Task: estimate the r2SCAN ΔSCF result for an In atom (with a share of the trapped electrons; neighbours O at 2.10, 2.15, 2.15 and 2.18 Å; nearest metal In at 2.91 Å; 1.9 Å from the defect) at an O vacancy (charge 0; the missing O was bonded to 4 In; nearest metals In at 1.9 Å, In at 2.2 Å, In at 2.6 Å, In at 2.7 Å and Zn at 3.2 Å) in amorphous phase of In-Ga-Zn-O with 2:1:1 cation stoichiometry (remark: not checked against measurements; a learned potential made the glass).
Answer: In 3d core-level binding energy shift relative to the In average in the defect-free film -0.41 eV

Task: estimate the LAK ΔSCF on r2SCAN geometries result for an In atom (neighbours O at 2.07, 2.09, 2.10, 2.14 and 2.20 Å; nearest metal In at 3.27 Å) in amorphous InGaZnO4 with a low mass density of 5.53 g cm⁻³ (quenched structure 8, no defects) (remark: not checked against measurements; a learned potential made the glass).
Answer: In 3d core-level binding energy shift relative to the In average in the defect-free film -0.03 eV